{"formula": "Hf₂PdZn₃", "sg": "P6/mmm", "xc": "r²SCAN", "mean Bader basin volume (Hf) [Å³]": 15.0, "mean Bader basin volume (Pd) [Å³]": 20.6, "mean Bader basin volume (Zn) [Å³]": 16.4}
{"formula": "YMn₄B", "sg": "P6/mmm", "xc": "r²SCAN", "nearest neighbours (Mn–B) [Å]": 2.14, "nearest neighbours (Mn–Mn) [Å]": 2.60, "nearest neighbours (Y–Mn) [Å]": 3.04}
{"formula": "ScNi₆As₄", "sg": "P-6m2", "xc": "r²SCAN", "absorption of a small sphere in water (400 to 700 nm) [μm²/μm³]": 15, "absorption of a small sphere in water (700 to 1350 nm) [μm²/μm³]": 6.9}
{"formula": "InGa₇Sb₈", "sg": "F-43m", "xc": "r²SCAN+rVV10 shifted to the HSE06 gap", "direct absorption at 589 nm [per μm]": 24, "efficiency of an ideal solar cell 0.5 μm thick by direct absorption [%]": 18.0}
{"formula": "Ca₃SnI₈", "sg": "R-3m", "xc": "r²SCAN+rVV10", "volume [Å³/atom]": 40.6}
{"formula": "Pt4GeSi3", "sg": "Pm", "xc": "r²SCAN", "states at the Fermi level [per eV per atom]": 0.23}
{"formula": "C₁₂H₁₇N₃O₂S", "sg": "Pc", "xc": "r²SCAN+rVV10", "electrons per atom (filled shells, C 2p)": 2.8, "band centre from the valence band top (filled shells, C 2p) [eV]": -5.09, "electrons per atom (filled shells, H 1s)": 0.6, "band centre from the valence band top (filled shells, H 1s) [eV]": -5.62, "electrons per atom (filled shells, O 2p)": 4.4, "band centre from the valence band top (filled shells, O 2p) [eV]": -4.69}
{"formula": "ScHf5", "sg": "Cm", "xc": "r²SCAN", "mean Bader basin volume (Sc) [Å³]": 13.2, "mean Bader basin volume (Hf) [Å³]": 24.4}
{"formula": "RbAg₂AsS₄", "sg": "I-42m", "xc": "r²SCAN+rVV10", "nearest neighbours (As–S) [Å]": 2.18, "nearest neighbours (Ag–S) [Å]": 2.60, "nearest neighbours (Rb–S) [Å]": 3.23}
{"formula": "Hf₂TiIrAu₂Al₃", "sg": "Amm2", "xc": "r²SCAN", "interband ε2 (0.5 eV)": 38, "interband ε2 (0.75 eV)": 32, "interband ε2 (1 eV)": 34, "interband ε2 (1.25 eV)": 30, "interband ε2 (1.5 eV)": 26, "interband ε2 (2 eV)": 21}
{"formula": "Y4Bi2S9", "sg": "P-3c1", "xc": "r²SCAN+rVV10", "shear modulus [GPa]": 25.0, "Young's modulus [GPa]": 67.5, "Poisson ratio": 0.35, "density [g/cm³]": 4.57, "hydrostatic bulk modulus [GPa]": 72.7, "universal anisotropy index": 0.21}
{"formula": "NaTlB₂Cl₈", "sg": "R-3", "xc": "r²SCAN+rVV10 shifted to the HSE06 gap", "refractive index at long wavelengths": 1.79, "electronic permittivity": 3.19, "refractive index at 589 nm": 1.81, "birefringence at long wavelengths": 0.008, "birefringence at 589 nm": 0.009, "Abbe number": 42}
{"formula": "SrLaAgTe₃", "sg": "Cmcm", "xc": "r²SCAN+rVV10", "volume [Å³/atom]": 32.7}
{"formula": "Y₂TiAl₃", "sg": "R-3m", "xc": "r²SCAN", "mean Bader charge (Y) [e]": 1.40, "mean Bader charge (Ti) [e]": 0.55, "mean Bader charge (Al) [e]": -1.12}
{"formula": "Y2MnPt3Ge4", "sg": "P-4m2", "xc": "r²SCAN", "formation energy [eV/atom]": -0.89}
{"formula": "IrB (iridium monoboride)", "sg": "P4/nmm", "xc": "r²SCAN", "unscreened plasma energy of free electrons [eV]": 5.22, "least unscreened plasma energy over polarisations [eV]": 3.41, "lowest plasmon [eV]": 11.55, "plasmonic quality −ε1/ε2 at 633 nm": 0.22, "sunlight absorbed by an opaque piece [%]": 40, "daylight through a 10 nm film [%]": 22}
{"formula": "Ti₃FeCo₂", "sg": "P4/mmm", "xc": "r²SCAN", "shear modulus [GPa]": 88.3, "Young's modulus [GPa]": 221, "Poisson ratio": 0.25, "density [g/cm³]": 6.60, "hydrostatic bulk modulus [GPa]": 149, "universal anisotropy index": 0.02}
{"formula": "C12H8F2N2O2", "sg": "P-1", "xc": "r²SCAN+rVV10", "mean Bader charge (C) [e]": 0.40, "mean Bader charge (H) [e]": 0.21, "mean Bader charge (O) [e]": -1.24, "mean Bader charge (N) [e]": -1.32, "mean Bader charge (F) [e]": -0.68}
{"formula": "YFeCuSi₂", "sg": "I-4m2", "xc": "r²SCAN", "nearest neighbours (Cu–Si) [Å]": 2.35, "nearest neighbours (Fe–Si) [Å]": 2.35, "nearest neighbours (Y–Si) [Å]": 3.07}
{"formula": "vacancy-ordered double perovskite cesium hafnium bromide", "xc": "r²SCAN+rVV10 shifted to the HSE06 gap", "onset of direct absorption at 10 per μm [eV]": 4.67, "direct absorption at 589 nm [per μm]": 0.00, "efficiency of an ideal solar cell 0.5 μm thick by direct absorption [%]": 0.0}
{"formula": "Sc₃CoAl₃Sn₂", "sg": "P-62m", "xc": "r²SCAN", "plasma frequency [eV]": 2.99, "rms Fermi velocity [×10⁵ m/s]": 4.52, "resistivity times mean free path [×10⁻¹⁶ Ω m²]": 25.8, "lowest plasma frequency [eV]": 2.91, "highest plasma frequency [eV]": 3.03, "resistivity times mean free path along best axis [×10⁻¹⁶ Ω m²]": 24.7}
{"formula": "TaVPd", "sg": "P4/nmm", "xc": "r²SCAN", "mean interband ε2 from 800 to 2500 nm": 32}
{"formula": "SrGa₂ (strontium digallide)", "sg": "Imma", "xc": "r²SCAN", "mean Bader basin volume (Sr) [Å³]": 19.8, "mean Bader basin volume (Ga) [Å³]": 25.2}
{"formula": "K₂Pd(OH)₆", "sg": "R-3", "xc": "r²SCAN", "nearest neighbours (O–H) [Å]": 0.98, "nearest neighbours (Pd–O) [Å]": 2.01, "nearest neighbours (K–O) [Å]": 2.75}